Simulation summary

formula  symmetry  method  resistivity times mean free path along worst axis [×10⁻¹⁶ Ω m²]
hexagonal Zn<sub>2</sub>Ni<sub>3</sub>Sr  P6/mmm  r2SCAN meta-GGA  21.0